Simulation summary

compound, symmetry, system, functional, remark, result
ordered Ge0.25Si0.75O2, C2, "neutral silicon vacancy (V(Si)) (site 1 of 2), 24 atoms/cell", DFT (PBEsol), -, calculated largest spacing between adjacent energy levels near the Fermi level 2.690 eV; calculated E_LUMO − E_HOMO 0.842 eV
In2AsP, P-4m2, -, DFT (LDA), -, mass density 5.358 g cm⁻³; average nearest-neighbor distance 2.552 Å; mean nearest-neighbour (NN) distance of arsenic for a coordination number of 4 2.593 Å; mean nearest-neighbour (NN) distance of phosphorus for a coordination number of 4 2.538 Å
ordered GaAs0.6Sb0.4, Cm, -, DFT (r2SCAN), -, unit-cell parameter a 7.183 Å; b 4.147 Å; lattice parameter c 17.07 Å
W2Mo, Fmmm, -, DFT (PBE), -, electronic density of states near the Fermi level (within about 0.2 eV) 0.514 states/eV per atom; average Fermi velocity 7.419 10⁵ m/s
ordered Ge0.5Si0.5O2(010) surface, Pc, 14.1 Å thin film, DFT (PBEsol), -, average nearest-neighbor distance 1.647 Å; vertical distance between the film's topmost and bottommost nuclei 13.44 Å; shortest interatomic distance 1.620 Å
rutile vanadium(IV) oxide(001) surface, -, 5.6 Å thin film, PBE+U, -, ionization potential 6.10 eV
AlBNP, P-6m2, -, DFT (LDA), doubtful: the gap is so narrow that the bands may be crossed or inverted, calculated energy band gap 0.08 eV
CdPbSTe(11-20) surface, R3m, 8.4 Å thin film, DFT (PBEsol), -, γ_surf 0.28 J/m²
PtS2 (platinum disulphide), P-3m1, "neutral sulfur vacancy (V(S)), 27 atoms/cell", PBE+D3(BJ), -, mean radial displacement of the defect's first coordination shell (positive outward) -0.011 Å; displacement d_max of the most displaced host atom 0.066 Å
ZrN (zirconium(III) nitride), Cmcm, biaxially strained by +2.25% in the (10-10) plane, DFT (PBE), -, electronic density of states near the Fermi level (within about 0.4 eV) 0.305 states/eV per atom
CoNiSi4, Pmmn, "neutral nitrogen interstitial (N(i)), 24 atoms/cell", DFT (LDA), -, electronic density of states near the Fermi level (within about 0.4 eV) 0.181 states/eV per atom
WTi5C6, C2/m, -, DFT (LDA), -, shortest interatomic distance 2.118 Å